Calculated properties

compound, system, functional, remark, elastic tensor component C11 [GPa], elastic tensor component C12 [GPa], elastic tensor component C13 [GPa], elastic tensor component C33 [GPa], elastic tensor component C44 [GPa]
"GaN (wurtzite), Sc content 4.17% of cation sites", "fully relaxed, single Ga46Sc2N48 SQS, single domain", r2SCAN, not checked against measurements, 349, 133, 100, 375, 94